compound  system  functional  remark  result
Mo–CH₂CHCH₂ bond cleavage in adsorbed Mo(CH₂CHCH₂), giving Mo* + CH₂CHCH₂*, on Mo(321)  -  r2SCAN+rVV10//rev-vdW-DF2  the same calculation in rev-vdW-DF2 missed its lab check; the barrier may be too low, as DFT didn't follow the whole path  activation barrier from the adsorbed reactant 0.63 eV
dissociation of adsorbed CH₃C(C)C(C)CH₂ into adsorbed CH₂C(C)C(C)CH₂ and H on Ru(101̄5)  -  rev-vdW-DF2  this method missed its lab check  activation barrier from the adsorbed reactant 0.79 eV
reaction Ir(CH3NC(CH2)NCH3)* → Ir* + CH3NC(CH2)NCH3* on Si-terminated IrSi(011) (axes b < a < c)  -  optB88-vdW//rev-vdW-DF2  the same calculation in rev-vdW-DF2 missed its lab check  activation barrier from the adsorbed reactant 1.26 eV
the reaction SiHI3* → SiHI2* + I* on Si-terminated hexagonal MoSi2(10-11)  -  rev-vdW-DF2  this method missed its lab check; the saddle is mainly another motion than the bond's breaking; further bonds break past the saddle  activation barrier from the adsorbed reactant 0.12 eV; energy of the transition state relative to the gas-phase reactant -0.58 eV
reaction acac* → CH3CCHC(CH3)O* + O* on Al-terminated θ-CuAl2(001)  acac: acetylacetonate  optB88-vdW//rev-vdW-DF2  the same calculation in rev-vdW-DF2 missed its lab check; the surface itself rearranges  activation barrier from the adsorbed reactant 0.14 eV
OH* → H* + O* on Ni(111)  -  rev-vdW-DF2  this method missed its lab check  activation barrier from the adsorbed reactant 1.03 eV
scission of surface-bound CHCCHCHCCHO into surface-bound CHCCHCHC and HCO on W(110)  -  rev-vdW-DF2  this method missed its lab check  activation barrier from the adsorbed reactant 0.82 eV
CH₃C(C)CH₃_ad → CH₃C(C)CH₂_ad + H_ad on Al-terminated γ-TiAl (110)  -  RPBE//rev-vdW-DF2  -  activation barrier from the adsorbed reactant 1.19 eV
surface reaction MoOBr₃(ads) → MoOBr₂(ads) + Br(ads) on the Mo/N-terminated (001) plane of β-Mo₂N  -  RPBE//rev-vdW-DF2  -  activation barrier from the adsorbed reactant 0.23 eV
the reaction CF2C(O)CCO* → CFC(O)CCO* + F* on Cu(111)  -  RPBE//rev-vdW-DF2  -  activation barrier from the adsorbed reactant 0.69 eV
the reaction CCHCHCHCC* → CCHCHCHC* + C* on Rh(211)  -  RPBE//rev-vdW-DF2  -  activation barrier from the adsorbed reactant 1.14 eV
OH* → H* + O* on Ir(111)  -  r2SCAN+rVV10//rev-vdW-DF2  the same calculation in rev-vdW-DF2 missed its lab check  activation barrier from the adsorbed reactant 1.03 eV